{"formula": "BaCuGe2", "sg": "R-3m", "xc": "GGA-PBEsol", "average DOS within approximately ±0.2 eV of the Fermi level [states/eV per atom]": 0.343, "mean Fermi speed [10⁵ m/s]": 6.438}
{"formula": "orthorhombic GaAlNBi", "sg": "Pmn21", "case": "+2.4% (010) biaxial strain", "xc": "r2SCAN+D3(BJ)", "remark": "doubtful", "ΔE vs. the undeformed cell [meV per atom]": 11.20}